Simulation summary

[r2SCAN ΔSCF on r2SCAN+rVV10 geometries] bare Ge(100), with buckled dimers (p(2×2)), Si atom (bonded to H and 3 C) of intact adsorbed SiHMe3, coverage 0.78 per nm² (remark: its lab check passed, but had no case like this): Si 2p3/2 BE (vs. E_vac of the adsorbate-free surface, one-point calibration to experiment) = 105.58 eV
[r2SCAN ΔSCF on r2SCAN+rVV10 geometries] H-terminated Si(100)-(2×1) (one H per dimer atom), surface Si atom (bonded to 4 Si, and to Ni of the adsorbate; 1.1 Å below the adsorbate-free surface's top heavy atom) beside the adsorbed product of the step Si-H* + Ni(acac)2 → Si-Ni(acac)* + Hacac, θ = 0.85 nm⁻² (remark: its lab check passed, but had no case like this; the product may have lower forms): Si 2p3/2 BE (vs. E_vac of the adsorbate-free surface, one-point calibration to experiment) = 103.92 eV, Si 2p3/2 chemical shift referenced to the substrate's own Si 2p3/2 line = 0.07 eV, Si 2p3/2 initial-state shift vs. the substrate line = 0.04 eV, final-state contribution to the Si 2p3/2 core-level shift relative to the substrate peak = 0.03 eV